{"formula": "V_O in a monoclinic-HfO2(010) stack between Mo(110) electrodes", "case": "6.2 Å from the electrode's outer plane at interface 1, in the monoclinic HfO2, at a site bonded to 3 Hf, 9.4×10¹³ per cm²", "xc": "HSE06", "remark": "one site in one model; only metastable here; another charge is nearly as low", "charge state at the electrode's Fermi level [e]": 1, "number of Bader electrons that the electrode gains from the defect": 0.24, "shortest distance across the vacancy, Hf-Hf [Å]": 3.51}